Simulation summary

Formula, Space group, Functional, Result, observed
YFe₃Ge₂, "C2/m, no. 12", r2SCAN + spin-orbit coupling, magnetic anisotropy constant 0.30 MJ/m³; magnetic anisotropy energy 0.060 meV per magnetic atom; magnetic anisotropy field 0.84 T; magnetic hardness parameter 0.68; bound on the energy product 164 kJ/m³; spin magnetisation 0.91 T, -
Co₂PtTe₆, "P3̄1m, no. 162", r2SCAN+rVV10, resistivity times mean free path along worst axis 29.4 ×10⁻¹⁶ Ω m², -
Mg₂FeTaO₆, "P2₁/m, no. 11", r2SCAN+U, bulk over shear modulus 1.92; longitudinal sound speed 7.13 km/s; transverse sound speed 3.95 km/s; mean sound speed 4.40 km/s; Debye temperature 601 K; minimum lattice thermal conductivity 1.8 W/(m K), -
Ir₃Au₂In₈, "Cmmm, no. 65", DFT (r2SCAN), states at Fermi level with spin-orbit coupling 0.30 per eV per atom, -
Rb₂CaCdBr₆, "P2₁/c, no. 14", r2SCAN+rVV10, formation energy -1.8 eV per atom, -
Rh₃Zn₂Si₂, "R3̄m, no. 166", DFT (r2SCAN), "electrons per atom (filled shells, Rh 4d) 8.5; band centre from the Fermi level (filled shells, Rh 4d) -3.09 eV; electrons per atom (filled shells, Zn 3d) 10; band centre from the Fermi level (filled shells, Zn 3d) -7.14 eV; electrons per atom (filled shells, Si 3p) 2.8; band centre from the Fermi level (filled shells, Si 3p) -4.49 eV", -
Sc₂Rh₃Al, "Cmmm, no. 65", DFT (r2SCAN), reflectance (450 nm) 36 %; reflectance (550 nm) 46 %; reflectance (633 nm) 54 %; reflectance (650 nm) 55 %, -
LaRhSi₃, "I4mm, no. 107", DFT (r2SCAN), volume 18 Å³ per atom, -
Zr₆PdIn₂, "P6̄2m, no. 189", DFT (r2SCAN), nearest neighbours (Zr–Pd) 2.73 Å; nearest neighbours (Zr–In) 3.05 Å, -
ZnScMo₃O₈, "Cc, no. 9", r2SCAN+U, distance to the next valence band of its spin 0.00 eV, -
Ca4Zn2N, I41/amd, DFT (r2SCAN), bulk modulus 43 GPa, -
La₃Hg₂, "I4/mmm, no. 139", DFT (r2SCAN), nearest neighbours (La–Hg) 3.31 Å, -
Ag₆GeF₁₂, "R3̄, no. 148", DFT (r2SCAN), magnetisation 0.084 T; spin polarisation at Fermi level -100 %, -
LaTiIr, "P4/nmm, no. 129", DFT (r2SCAN), volume 22 Å³ per atom, -
Cu3Sn4, R-3m, DFT (r2SCAN), formation energy 0.1 eV per atom, -
BaPt₅Ge₃, "Cmcm, no. 63", DFT (r2SCAN), "electrons per atom (filled shells, Ge 4p) 2.9; band centre from the Fermi level (filled shells, Ge 4p) -4.27 eV", -
Sc4Ir3Pd, P4/mmm, DFT (r2SCAN), volume 17 Å³ per atom, -
Ti₃FeAl₃Si₂, "P6̄2m, no. 189", DFT (r2SCAN), field gradient Vzz (Ti) -2.22 ×10²¹ V/m²; field gradient's asymmetry (Ti) 0.47; quadrupole coupling size (Ti) 13.3 MHz; highest NQR line (Ti) 2.78 MHz; field gradient Vzz (Fe) -0.15 ×10²¹ V/m²; field gradient's asymmetry (Fe) 0.00, -
UNiSb₂, "P4/nmm, no. 129", DFT (r2SCAN), mean Bader basin volume (U) 21.7 Å³; mean Bader basin volume (Ni) 13.8 Å³; mean Bader basin volume (Sb) 26.9 Å³, -
CaZrO₃ (calcium zirconate), "Cmcm, no. 63", r2SCAN shifted to the HSE06 gap, refractive index at 589 nm (along a) 2.02; refractive index at 589 nm (along b) 2.03; refractive index at 589 nm (along c) 2.01, "CaZrO3 (orthorhombic perovskite, Pnma): refractive index = 2.05 (at 589 nm, least principal value)"
Rb₃CoAg₂H₉, "R3̄m, no. 166", DFT (r2SCAN), magnetisation 0.053 T; spin polarisation at Fermi level -48 %, -
Tl₃LaCe₂Se₆, "C2/m, no. 12", r2SCAN+rVV10, mean electron effective mass 15.00 electron masses, -
CaIr₂Ga₅, "Immm, no. 71", DFT (r2SCAN), mean Bader basin volume (Ca) 14.3 Å³; mean Bader basin volume (Ir) 24.4 Å³; mean Bader basin volume (Ga) 16.0 Å³, -
CaY₂Pt₂, "P4/mbm, no. 127", DFT (r2SCAN), states at the Fermi level 0.79 per eV per atom, -
NaFeTiS₃, "P2₁/m, no. 11", DFT (r2SCAN), field gradient Vzz (Ti) 0.97 ×10²¹ V/m²; field gradient's asymmetry (Ti) 0.21; quadrupole coupling size (Ti) 5.80 MHz; highest NQR line (Ti) 1.24 MHz, -
HfRuAl5, P4/mmm, DFT (r2SCAN), quadrupole coupling size (Ru) 6.26 MHz; highest NQR line (Ru) 1.88 MHz, -
C₆H₆CdN₈O₄, "C2/c, no. 15", r2SCAN+rVV10, shear modulus 9.4 GPa; Young's modulus 24.9 GPa; Poisson ratio 0.33; density 2.31 g/cm³; hydrostatic bulk modulus 19.6 GPa; universal anisotropy index 4.0, -
HfMn₂, "P6₃/mmc, no. 194", DFT (r2SCAN), interband ε2 (3 eV) 15; interband ε2 (5 eV) 8.5, -
Zr6Cu5Ga, Immm, DFT (r2SCAN), states at the Fermi level per eV per atom of its element (Zr 4d) 1.03; states at the Fermi level per eV per atom of its element (Cu 3d) 0.16; states at the Fermi level per eV per atom of its element (Ga 4s) 0.015; states at the Fermi level per eV per atom of its element (Ga 4p) 0.48, -
Ag2CuMgF6, P21/c, r2SCAN shifted to the HSE06 gap, onset of direct absorption at 1 per μm 4.39 eV; calculated onset above band gap 0.48 eV; onset of direct absorption at 10 per μm 7.15 eV; direct absorption at 589 nm 0.00 per μm; efficiency of an ideal solar cell 0.5 μm thick by direct absorption 0.0 %, -
CaBiUO₂, "I4mm, no. 107", DFT (r2SCAN), magnetisation 0.22 T; spin polarisation at Fermi level 35 %, -
Ba4Ru3NbO12, R-3m, DFT (r2SCAN), net magnetic moment 0.0 μB per atom, -